With r2SCAN on r2SCAN+rVV10 geometries, we obtain for a (0001) slab in vacuum with 7 cation layers cleaved from bulk wurtzite ZnO (space group P6_3mc) (2×2 cell, 2 OH⁻ on the positive face and 2 H⁺ on the negative face, 1 Be substituting Zn per 36 Å² cell, dopants in the middle layers) (remark: not checked against measurements) a solution energy (taking up wurtzite BeO and giving off wurtzite ZnO) of 0.716 eV per Be.
With PBEsol on r2SCAN+rVV10 geometries, we obtain for a substrate-free ZrO2 film with a thickness of 6 cation layers, cut parallel to the (001) plane of the polar Pca21 crystal (c as the polar axis, per 1×2 cell of area 53 Å²: 1 Be replacing Zr in the innermost layers, 1 O missing, negative surface decorated with 2 H⁺ and positive surface with as many OH⁻) (remark: not checked against measurements; includes a rearrangement of a face) an E_sol(Be) per Be, wurtzite BeO absorbed, monoclinic ZrO2 expelled of 1.338 eV per Be.
Calculations on a free-standing slab model of the anatase (I41/amd) TiO2 (101) surface containing 6 cation layers (1 Be_Ti and 1 V_O in a bare 2×1 cell of 39 Å², dopants in the first subsurface cation layer) with PBEsol on r2SCAN+rVV10 geometries (remark: not checked against measurements) yield a solution energy (taking up wurtzite BeO and giving off rutile TiO2) of 2.001 eV per Be and a doping-induced change in the vacuum level difference (dopant-side surface minus opposite surface) of 0.52 eV.
Calculations on a freestanding (001)-oriented monoclinic Hf0.5Zr0.5O2 (P21/c) thin film with a thickness of 6 cation layers (layer-ordered Hf/Zr, (2×1) surface cell, no adsorbates, 1 Be on Hf sites with 1 O vacancy per 53 Å² cell, dopants one cation layer below the surface on the face with the lower pre-doping vacuum level) with r2SCAN on r2SCAN+rVV10 geometries (remark: not checked against measurements) yield an E_sol(Be) per Be, wurtzite BeO absorbed, monoclinic HfO2 expelled of 1.642 eV per Be and a change in the vacuum-level step ΔE_vac due to doping (high-E_vac minus low-E_vac surface, labeled before doping) of -0.50 eV.